Calculated properties

Crystal	Theory	Remark	Reaction energy relative to isolated adsorbed species, without coadsorbate interactions [eV]
reaction Ru(CH2CHCH2)* + O* → Ru(CH2CHCH)* + OH* on the Ru(0001) surface	optB88-vdW//rev-vdW-DF2	this method puts whole depositions too far uphill	0.65